First-principles data

1. La4Sn2O [I4/mmm]: r2SCAN+rVV10 modulus of rigidity 31 GPa, modulus of elasticity 80 GPa
2. NbIr [Pmma], (011) surface: r2SCAN electron work function 4.51 eV
3. Ga<sub>4</sub>As<sub>2</sub>O<sub>9</sub> [#55]: r2SCAN ΔE<sub>f</sub> -1.80 eV per atom
4. FeAu [#123], (1 1 1) facet: r2SCAN electron work function 4.49 eV
5. zinc-blende AlP [F-43m], Cu on Al's site: the study of a defect (r2SCAN, against HSE06's band edges, with one trapped carrier's self-interaction removed) mid-gap defect formation energy in the most favourable chemical-potential limit 1.64 eV
6. PbCu3O6 [C2/m]: r2SCAN mass density 6.45 g/cm3, signed distance to the hull of all other phases (positive above) 123 meV per atom, cohesive energy (E<sub>coh</sub>) 3.79 eV per atom, density of states at the Fermi energy 0.10 per eV per atom
7. MgNi<sub>2</sub>Sb [#225], (2 2 1) facet, no spin: r2SCAN (remark: perhaps lowered by a distortion) surface energy σ 0.89 J/m^2
8. TlAsO<sub>3</sub> [#148]: HSE06 computed bandgap energy 3.05 eV